First-principles data

Compound	Space group	Method	Remark	Result
ZrHf2S3Te3	P3m1	DFT-HSE06	doubtful: it includes the strain energy of another functional's geometry	enthalpy of formation -1.35 eV per atom
SnGe5Pb2	Cmm2	DFT-r2SCAN	-	lowest zone-centre optic mode frequency (negative when imaginary) 32.43 cm^-1